DFT results

compound & system & theory & remark & result \\
\hline
InGaZnO4 quenched into the amorphous state at 3 K ps⁻¹ & O atom (bonded to 1 Ga and 2 Zn; 1.76 Å from the defect) at interstitial H (charge -1; as a hydroxyl; nearest metals Zn at 2.2 Å, In at 2.6 Å, Ga at 2.6 Å, In at 2.7 Å and In at 2.8 Å) & HSE06 on r2SCAN geometries & such values missed their lab check; a learned potential made the glass; metals trap two of the electrons, and in HSE06 such forms are almost never as stable as charge +1; includes a lasting rearrangement of the glass & quadrupole coupling C_Q of ¹⁷O 5.09 MHz \\
amorphous 1:3:2 indium-gallium-zinc oxide & O atom (bonded to 2 Ga and 2 Zn; 3.54 Å from the defect) at an O vacancy holding one H (charge +1; as H on metal; the missing O was bonded to 3 Ga; nearest metals Ga at 1.7 Å, Ga at 1.9 Å, Ga at 2.0 Å, Zn at 3.5 Å and Zn at 3.5 Å) & r2SCAN meta-GGA & such values missed their lab check; a learned potential made the glass; the sign means little, as η is near 1 & quadrupole coupling C_Q of ¹⁷O -3.27 MHz; field-gradient asymmetry η 0.93 \\
amorphous In-Zn-O with In:Zn = 1:1 & O atom (bonded to 3 Zn; 3.57 Å from the defect) at an O vacancy (charge 0; the missing O was bonded to 2 In and 1 Zn; nearest metals In at 1.7 Å, Zn at 1.7 Å, In at 1.8 Å, Zn at 3.4 Å and Zn at 3.5 Å) & r2SCAN meta-GGA & such values missed their lab check; a learned potential made the glass & quadrupole coupling C_Q of ¹⁷O 4.00 MHz; field-gradient asymmetry η 0.62 \\